| crystal | symmetry | theory | remark | energy relative to the P21/m phase [meV atom⁻¹] |
|---|---|---|---|---|
| MoO3 | Cmcm | PET-OMat-S (machine-learned potential) | doubtful: it includes the strain energy of another functional's geometry | 4.69 |
| Mg1 Sb2 | I4/mmm, No. 139 | LAK | doubtful: it includes the strain energy of another functional's geometry | 133.8 |